Computed values

According to HSE06 ΔSCF, an O atom (bonded to 2 Si at 1.62 Å with an angle of 171°; 2.2 Å from the defect's centre; 2.0 Å into the amorphous SiO2 from the interface) at an O vacancy (charge 0; 1.4 Å into the amorphous SiO2 from the interface) in a stack of Si(001) with an overlayer of SiO2 (model 2) (remark: atoms' shifts narrowly missed their lab check; one small model of the interface) has a change in the same atom's O 1s binding energy on introducing the defect of -0.21 eV. According to r²SCAN ΔSCF, an O atom (neighbours Ga at 1.90 Å (which has 4 O), Ga at 1.91 Å (4 O), Ga at 1.96 Å (5 O); 2.48 Å from the defect) at an O vacancy (charge +2; the missing O was bonded to 3 Ga; nearest metals Ga at 2.3 Å, Ga at 2.4 Å, Ga at 2.7 Å, Ga at 3.0 Å and Ga at 3.3 Å) in amorphous Ga2O3 (a-Ga2O3) (remark: not checked against measurements; a learned potential made the glass; without the cell's charged background, about 0.2 eV higher per unit of positive charge) has an O 1s binding energy relative to the average for oxygen in the defect-free film of 0.53 eV. At the HSE06 ΔSCF on r²SCAN geometries level, an O atom (neighbours In at 2.09 Å (which has 5 O), In at 2.11 Å (6 O), In at 2.12 Å (6 O); 2.71 Å from the defect) at interstitial H (charge -1; as H on metal; nearest metals Zn at 1.7 Å, In at 1.9 Å, Zn at 2.4 Å, In at 3.1 Å and Ga at 3.5 Å) in amorphous InGaZnO4 (a-InGaZnO4) (remark: not checked against measurements; a learned potential made the glass; usually not the lowest form at this charge; without the cell's charged background, about 0.2 eV higher per unit of positive charge) shows an O 1s binding energy relative to the average for oxygen in the defect-free film of -0.91 eV. At the HSE06 ΔSCF on r²SCAN geometries level, an O atom (neighbours In at 2.05 Å (which has 4 O), Ga at 2.07 Å (5 O), In at 2.14 Å (5 O), In at 2.40 Å (6 O); 3.67 Å from the defect) at an O vacancy holding two H (charge 0; as two H on metals; the missing O was bonded to 4 In; nearest metals In at 1.9 Å, In at 2.4 Å, In at 2.6 Å, In at 3.5 Å and In at 3.6 Å) in amorphous multicomponent oxide with In, Ga and Zn cations in a mole ratio of 2:1:1 (remark: not checked against measurements; a learned potential made the glass; includes a lasting rearrangement of the glass) shows an O 1s binding energy relative to the average for oxygen in the defect-free film of 0.67 eV. At the HSE06 ΔSCF on r²SCAN geometries level, the (O_N–O_N) defect complex in disilicon dinitride oxide [Cmc21] (charge -2, atom: O with 2 Si at 1.63 to 1.74 Å, part of the defect) (remark: such values missed their lab check) shows an O 1s core-level shift relative to the perfect crystal of -2.80 eV. At the PBEsol ΔSCF on r²SCAN geometries level, the (Li_Zn–Si_Zn) defect complex in zinc monoxide (charge +1, atom: O with 1 Si at 1.64 Å, 2 Zn at 2.06 Å and 1 Li at 2.22 Å, 1.6 Å from the defect) (remark: such values missed their lab check) shows an O 1s core-level shift relative to the perfect crystal of 1.31 eV. According to r²SCAN ΔSCF on r²SCAN+rVV10 geometries, an O atom (in C2F3O2; bonded to C; accepting 2 H bonds from O) of the adsorbed product of the step OH* + CF3COOH → O2CCF3* + H2O on MgO(111) after surface hydroxylation, with 13.1 OH/nm² in bridging positions (θ = 1.09 nm⁻²) (remark: not checked against measurements; the product may have lower forms; less sure, as electrons probably drifted into a level that the hole pulls down) has an O 1s XPS chemical shift referenced to the O atom bonded to C in the free CF3COOH molecule of -4.07 eV and a screening contribution to the O 1s binding energy shift with respect to O bound to C in gaseous CF3COOH of -1.51 eV. According to r²SCAN ΔSCF, the (Al_Hf–Al_Hf) defect complex in monoclinic hafnium dioxide [P21/c] (charge -2, atom: O with 1 Al at 1.92 Å and 2 Hf at 2.11 to 2.15 Å, 1.9 Å from the defect) (remark: such values missed their lab check) has an O 1s binding energy shift with respect to the corresponding site in the pristine bulk of -1.02 eV, an O 1s XPS chemical shift vs. the mean of all oxygen sites in the defect-free crystal of -0.77 eV, an initial-state O 1s binding-energy shift with respect to the corresponding site in the pristine crystal of -1.07 eV and a final-state contribution to the O 1s core-level shift relative to the same site in the perfect crystal of 0.05 eV. At the HSE06 ΔSCF on r²SCAN geometries level, the (N_O–Va_O) defect complex in hafnium zirconate [Pc] (polar orthorhombic phase, Hf and Zr in alternate (001) planes, charge +3, on the O site with 2 Hf at 2.04 to 2.14 Å and 1 Zr at 2.17 Å and the O site with 2 Zr at 2.03 to 2.16 Å and 1 Hf at 2.13 Å, atom: O with 1 N at 1.51 Å, 1 Hf at 2.15 Å and 2 Zr at 2.18 to 2.23 Å, 1.5 Å from the defect) (remark: such values missed their lab check) shows an O 1s binding energy shift with respect to the corresponding site in the pristine bulk of 2.72 eV and an O 1s XPS chemical shift vs. the mean of all oxygen sites in the defect-free crystal of 2.49 eV. At the HSE06 ΔSCF on r²SCAN+rVV10 geometries level, an O atom (in CO2; bonded to C) of reacted CO2 (turned into C2H3O2 (with CH3 from the slab, on Si)) on Si(111) with a full monolayer of CH3 in on-top sites (θ = 0.87 nm⁻²) (remark: not checked against measurements; other products may be lower; less sure, as electrons probably drifted into a level that the hole pulls down) shows an O 1s XPS chemical shift referenced to the O atom bonded to C in the free CO2 molecule of -5.67 eV. At the PBEsol ΔSCF on r²SCAN+rVV10 geometries level, an O atom (in OH; bonded to H, and to C of the surface; donating an H bond to O) of reacted O3 (split into CH3O (with CH3 from the slab, with no bond to the surface) and O2 (on C and Si)) on CH3-functionalized a-SiO2 with 4.1 Si-CH3 sites per nm² (θ = 0.69 nm⁻²) (remark: not checked against measurements; one small patch, and a learned potential made the glass; other products may be lower) shows an O 1s BE shift (reference: O attached to O in O3 vapor) of -3.54 eV. At the PBEsol ΔSCF on r²SCAN+rVV10 geometries level, an O atom (bonded to C, and to Ru of the surface) of intact adsorbed EtCOOH on bare Ru(0001) (coverage 0.99 per nm²) (remark: not checked against measurements) shows a core-level O 1s binding-energy shift (relative to O bonded to C in gaseous EtCOOH, after adding the adsorbate-free surface's work function) of -0.68 eV.